Calculations on rutile-structured SiO2 (110) with an Ag (001) overlayer with r²SCAN+rVV10 (remark: this method failed a lab check: a work of adhesion's change between two substrates) yield an interfacial work of separation of 0.820 J m-2, an adhesion work (no more than twice the surface energy of the metal) of 0.816 J m-2 and a contact angle of 112 degrees. In the lab, Ag on SiO2 shows a work of adhesion of 0.174 J/m² (1373 K, liquid metal, in He-5%H2, sessile drop).
Calculations on orthorhombic Sr2In2O5 (100) with a half-Heusler NbFeSb (110) overlayer, lattice match 2 with r²SCAN+rVV10 yield an interfacial work of separation of 2.11 J m-2, a shortest nearest-neighbour distance across the interface of 1.88 Å and an interface dipole (ID) of -0.830 eV.
Calculations on Pbcn CaNb2O6(100) on I41/amd TiO2(112), fit 2 with r²SCAN+rVV10 with HSE06 band edges yield a valence band offset (CaNb2O6 relative to TiO2) of 2.63 eV and a conduction band offset (CaNb2O6 relative to TiO2) of 4.32 eV.
With r²SCAN+rVV10, we obtain for orthorhombic Sr2Sn (001) with a tetragonal AlInP2 (001) [zincblende (100)] overlayer an interfacial work of separation of 1.30 J m-2, a shortest nearest-neighbour distance across the interface of 2.75 Å and an interface dipole (ID) of 1.92 eV.
With r²SCAN+rVV10 with HSE06 band edges, we obtain for a C49 ZrSi2 (010) contact to cubic MgRh2O4 (100) (remark: this method failed a lab check: a barrier's change between two metals on one substrate) a ΦBn of 1.70 eV and a ΦBp of 1.42 eV.
With r²SCAN+rVV10 with HSE06 band edges, we obtain for a rhombohedral CaCN2 (01-12)/tetragonal ZnGeP2 (110) junction a valence band offset (CaCN2 relative to ZnGeP2) of -1.98 eV and a conduction band offset (CaCN2 relative to ZnGeP2) of 1.01 eV.
With a dielectric-dependent hybrid + SOC, we obtain for the Ba0.5Pb0.5ZrO3/PbHfO3 interface, coherently strained to (001)-oriented Ba0.5Pb0.5ZrO3 a valence band offset (Ba0.5Pb0.5ZrO3 relative to PbHfO3) of -0.284 eV, a computed energy gap of Ba0.5Pb0.5ZrO3 of 4.39 eV and a computed energy gap of PbHfO3 of 3.01 eV.
With r²SCAN+rVV10, we obtain for Pnma SnS(100) on Fd-3m Si(111) a shortest nearest-neighbour distance across the interface of 2.21 Å.
With r2SCAN, we obtain for MnAl2Si [P63/mmc] a magnetic moment of 0.0 Bohr magnetons per atom.
With r²SCAN+rVV10, we obtain for anti-K2NiF4-type Ca4Bi2O (001) with an orthorhombic Ni2Si (001) overlayer a shortest nearest-neighbour distance across the interface of 2.60 Å and an interface dipole (ID) of 1.07 eV.
With HSE06 + SOC, we obtain for the AlGaN (Al content 25%)/AlGaN (Al content 12.5%) interface, coherently strained to (10−10)-oriented Al0.25Ga0.75N a conduction band offset (Al0.125Ga0.875N relative to Al0.25Ga0.75N) of -0.125 eV, a computed energy gap of Al0.25Ga0.75N of 3.78 eV and a computed energy gap of Al0.125Ga0.875N of 3.55 eV.
Calculations on a vertical Mo0.75W0.25Te2/PtSeTe heterostructure of monolayers with r²SCAN+rVV10 yield an areal binding energy of 15.7 meV/Å², an interlayer separation of 3.87 Å and an interfacial dipole shift of -0.0682 eV.
Calculations on Pm-3m SrTiO3(110) on R-3m Sb2Te3(0001) with r²SCAN+rVV10 yield an interfacial work of separation of 0.309 J m-2, a shortest nearest-neighbour distance across the interface of 3.24 Å and an interface dipole (ID) of 0.00513 eV.
Calculations on a tetragonal MgSiAs2 (001)/monoclinic Ga2O3 (100) junction with r²SCAN+rVV10 with HSE06 band edges yield a valence band offset (MgSiAs2 relative to Ga2O3) of 2.74 eV and a conduction band offset (MgSiAs2 relative to Ga2O3) of 0.325 eV.
With r²SCAN+rVV10 with HSE06 band edges, we obtain for a vertical PtSeS/Cu2WS4 heterostructure of monolayers a conduction band offset (PtSeS relative to Cu2WS4) of -0.679 eV.
Calculations on P41212 TeO2(110) on Pnma YF3(101) with r²SCAN+rVV10 yield an interfacial work of separation of 0.502 J m-2, a shortest nearest-neighbour distance across the interface of 2.28 Å and an interface dipole (ID) of -0.497 eV.
With r2SCAN, we obtain for the interface between NbSi2 and GaSb (001) an interface energy per unit area of 1.39 J m-2.
With r²SCAN+rVV10 with HSE06 band edges, we obtain for a hexagonal Zr (0001) contact to cubic BaF2 (111), lattice match 2 (remark: this method failed a lab check: a barrier's change between two metals on one substrate) a ΦBn of 1.73 eV and a ΦBp of 7.11 eV.
Calculations on I-43d Th3Sb4(110) on F-43m GaAs(110) with r²SCAN+rVV10 yield an interfacial work of separation of 0.996 J m-2, a shortest nearest-neighbour distance across the interface of 2.63 Å and an interface dipole (ID) of -0.318 eV.
With r²SCAN+rVV10 with HSE06 band edges, we obtain for a monoclinic BiVO4 (010)/cubic ZnS (110) junction a valence band offset (BiVO4 relative to ZnS) of -1.36 eV and a conduction band offset (BiVO4 relative to ZnS) of -1.63 eV.
Calculations on cubic Si (111) with an orthorhombic Ba2ZnSb2 (110) overlayer with r²SCAN+rVV10 yield a shortest nearest-neighbour distance across the interface of 2.74 Å.
Calculations on cubic IrP3 (110) with a cubic AgBr (110) overlayer, lattice match 2 with r²SCAN+rVV10 yield an interfacial work of separation of 1.27 J m-2, a shortest nearest-neighbour distance across the interface of 2.39 Å and an interface dipole (ID) of 0.539 eV.
Calculations on rock-salt strontium oxide with r2SCAN yield a r2SCAN work of adhesion to Ag(001) of 0.37 J m-2, a γ_int with Ag(001) (r2SCAN) of 1.25 J m-2 and an adhesion-to-cohesion ratio for contact with silver (001) at the r²SCAN level of 0.19.
With r²SCAN+rVV10, we obtain for P63/mmc Sr(10-11) on P-4m2 InGaP2(112) [zincblende (110)] (remark: this method failed a lab check: work of separation) an interfacial work of separation of 1.59 J m-2.